Computed values

Ge4S2TeSe [Pc, No. 7] by HSE06 (remark: doubtful: it includes the strain energy of another functional's geometry) -> energy of mixing ΔE_mix (reference states: Ge2SSe and Ge2STe, both in space group Pmn21) 3.363 meV per atom